lanthanum-doped HfO$_{2}$ in the polar Pca2_1 phase, La on 12.5% of cation sites with compensating V_O on 3.12% of O sites, on a (001) polar-phase template at -2% epitaxial strain, in its own energetically favored orientation, one Hf$_{28}$La$_{4}$O$_{62}$ quasirandom configuration / DFT-LDA (remark: not checked against measurements) / calculated bandgap (counting any defect levels): 3.82 eV
zero-bias MIM junction of FE HfO$_{2}$(001) (Pca2_1) with Ir(111) on both sides, monodomain ferroelectric 8 cation layers thick, fcc Ir strained to be commensurate with it, sharp interfaces, zero of polarization at cubic fluorite / RPBE on r2SCAN+rVV10 geometries (remark: not checked against measurements; the electrode is strained by up to 6.4%) / electric field across the film thickness (negative when opposing the polarisation): 1.8 MV/cm
a shorted capacitor of tetragonal (P4mm) KNbO3 (001) between Rh(001) electrodes, 16 cation planes thick, ending in NbO2 below and KO above, fcc Rh strained to fit the film, abrupt single-domain model, polarized toward the top interface / LDA on r2SCAN+rVV10 geometries (remark: the same calculation in HSE06 missed its lab check; sensitive to the k-mesh; a band edge is near the Fermi level in r2SCAN+rVV10, so carriers may spill into the film) / n-type Schottky barrier with polarisation pointing away from the interface: 0.04 eV / φ$_{Bn}$ at the interface where P points from the film into the electrode: -0.11 eV / hole barrier Φ$_{h}$ at the interface with negative bound polarization charge: 1.49 eV / hole Schottky barrier height with polarization pointing toward the interface: 1.63 eV
strontium and tungsten co-doped tetragonal-phase HfO$_{2}$ (P42/nmc), at 3.12% and 3.12% of cation sites, respectively, cell and ions relaxed to zero stress, single Hf$_{30}$SrWO$_{64}$ SQS cell / r2SCAN+rVV10 (remark: the tetragonal cell is distorted, and is tetragonal only on average) / ECN(Sr): 7.8 / average bond distance of Sr to its bonded neighbors: 2.431 Å / ECN(Hf): 6.6 / average bond distance of Hf to its bonded neighbors: 2.133 Å / ECN(W): 5.0 / average bond distance of W to its bonded neighbors: 1.876 Å
monoclinic ZrO$_{2}$, substitutional nickel impurity at the zirconium site (NiZr), charge -1, spin 1/2, about C1 symmetry, nucleus: O with 1 Ni at 1.87 Å and 2 Zr at 2.06 to 2.14 Å, 1.87 Å from the atom with the most spin / r2SCAN on HSE06 geometries (remark: in a test radical the isotropic part was over 25% off the all-electron value) / isotropic hyperfine interaction with the oxygen-17 nucleus: -3.31 MHz / A$_{dip}$(¹⁷O) (A∥ = A$_{iso}$ + 2A_dip): 4.58 MHz
decomposition of surface-bound HCOOH to surface-bound COOH and H on Rh(211) with 5.6 coadsorbed Cl atoms per nm², in-plane cell area 1.07 nm² / harmonic transition-state theory on optB88-vdW//rev-vdW-DF2 (remark: the same calculation in rev-vdW-DF2 missed its lab check on clean surfaces' barriers; the layer rearranges into a higher form than its reference, and a lower one may exist; the barrier may be too high, as the path starts above the reactants' lowest state) / common logarithm of the rate constant of the back reaction in s⁻¹ per site, at 300 °C and unit coverages: 6.3
amorphous indium-gallium oxide (2:1 In:Ga), O atom (bonded to 2 In and 1 Ga; 3.42 Å from the defect) at interstitial H (charge -1; as a hydroxyl; nearest metals In at 2.6 Å, In at 2.6 Å, In at 2.8 Å, In at 2.9 Å and In at 3.3 Å) / r2SCAN meta-GGA (remark: such values missed their lab check; a learned potential made the glass; metals trap two of the electrons, and in HSE06 such forms are almost never as stable as charge +1) / ¹⁷O QCC (C_Q): 5.86 MHz / η$_{Q}$: 0.26
adsorption system of SiHCl$_{3}$ on hydroxylated In$_{2}$O$_{3}$(111) (bixbyite), 3.4 bridging OH nm^-2, coverage 0.56 per nm², reacted: split into SiCl3 (on O) and H (on O), 1 Si-H bond opened / RPBE-D3//r2SCAN+rVV10 (remark: not checked against measurements; electrons probably enter the slab's conduction band, so it's sensitive to the cell and method; other products may be lower) / energy of reactive adsorption from the gas phase, negative for exothermic adsorption: -1.69 eV
amorphous indium-gallium oxide (1:2 In:Ga), In atom (bonded to 6 O; to 5 O without the defect; 3.51 Å from the defect) at interstitial H (charge -1; as H on metal; nearest metals Ga at 1.7 Å, In at 2.1 Å, Ga at 2.5 Å, Ga at 3.1 Å and Ga at 3.4 Å) / HSE06 on r2SCAN geometries (remark: such values missed their lab check, which had only other elements; a learned potential made the glass; usually not the lowest form at this charge) / C_Q(¹¹⁵In): -156 MHz
hydroxylated α-Al2O3(1-102), with 4.1 terminal OH and 4.1 bridging OH per nm², ordered monolayer of the aminosilane C12H29NSi (O-H* + R-SiMe2(NMe2) → O-SiMe2R* + HNMe2, R = octyl) / r2SCAN+rVV10 on rev-vdW-DF2 geometries (remark: this kind of calculation missed its lab check) / surface density that minimises the energy per molecule, of the two values 2.05 and 2.74: 2.05 molecules/nm²
Zn_Hf near the a-HfO$_{2}$/a-InGa$_{3}$Zn$_{2}$O$_{8}$ interface, a-InGa$_{3}$Zn$_{2}$O$_{8}$ side, 0.1 Å from interface 1, site with 6 O nearest neighbors / r2SCAN meta-GGA (remark: one site in one model; shallow levels aren't counted; includes a wider rearrangement of the stack; its depth differs with its charge) / q(E$_{F}$ = E$_{VBM}$), a-InGa$_{3}$Zn$_{2}$O$_{8}$: 0.00 e / most stable charge state when E$_{F}$ lies at the CBM of a-InGa$_{3}$Zn$_{2}$O$_{8}$: -2 e
intact Hf–O bond close to the interface between amorphous HfO$_{2}$ and the amorphous SiO$_{2}$ beneath it (model 2), 0.9 Å into the amorphous HfO2 from interface 1, total charge 0, reaction: Hf-O + H2O → Hf-OH + H-O / r2SCAN+rVV10 (remark: one path at one site in one model; the bonds that change differ from those named; not checked against measurements) / reaction energy: -0.20 eV
bare Ti(0001), ordered monolayer of the carboxylic acid C7H6O2 (R-COOH → RCOO* + ½ H2, R = phenyl), 3.85 molecules per nm², 2 per cell / rev-vdW-DF2 (remark: this kind of calculation missed its lab check; r2SCAN+rVV10's magnetism here may be an artefact; such changes were mostly too negative; a carboxylate has bent over, and binds through its carbon too; without spin, though the layer may be magnetic) / work function change upon coating: -1.39 eV
amorphous SiO$_{2}$ with 4.1 OH groups/nm², surface O atom (bonded to Si, and to Si of the adsorbate; 0.3 Å below the adsorbate-free surface's top heavy atom; one of 2 alike) beside the adsorbed product of the step O-H* + O-SiH2Me* → (O)2SiHMe* + H2 (earlier: SiH3Me binds at O-H and loses H as H2), θ = 0.69 nm⁻² / r2SCAN on r2SCAN+rVV10 geometries (remark: one small patch, and a learned potential made the glass; the surface is metastable, as it has a lower form; the product may have lower forms) / ground-state q$_{Bader}$(O): -1.62 e / Bader charge of O with the core hole (hole charge included): -0.90 e / range (max − min) of O 1s shifts over like atoms in the initial-state approximation: 0.17 eV
hydroxylated wz-ZnO(0001) (5.6 μ-OH nm⁻²), C atom (in C5H15N2Sn; bonded to 3 H and N; one of 4 alike) of the adsorbed product of the step O-H* + SnMe(NMe2)3 → O-SnMe(NMe2)2* + HNMe2, θ = 0.92 nm⁻² / r2SCAN ΔSCF on r2SCAN+rVV10 geometries (remark: not checked against measurements; the slab has an unscreened polarization field; the product may have lower forms) / core-level C 1s binding-energy shift (relative to C bonded to 3 H and N in gaseous SnMe(NMe2)3): -1.96 eV / initial-state part of the C 1s shift (relative to C bonded to 3 H and N in gaseous SnMe(NMe2)3): -1.11 eV / final-state (screening) part of the C 1s shift (relative to C bonded to 3 H and N in gaseous SnMe(NMe2)3): -0.85 eV
CuCl$_{2}$(001) surface, ligand transfer Cl* + Sn(acac)2 → acac* + SnCl(acac), which hands acac to a top Cu atom (originally bonded to 4 Cl), surface area of 1.67 nm² per cell / RPBE//r2SCAN+rVV10 (remark: not checked against measurements; a lower magnetic state may exist; its electronic state is in doubt; the gas is oxidised by the surface as it binds) / ΔE$_{ads}$ before reaction (negative if bound): -0.68 eV